* As1 Bi1 La2 (R-3m), (11-20) surface plane, 8.9 Å thick: HSE06 hybrid DFT calculated lowest direct band-gap energy E_dir 0.677 eV
* BeZn3Se4 (R3m), (11-20) surface, 3.9 Å film: GGA-PBEsol calculated lowest direct band-gap energy E_dir 2.753 eV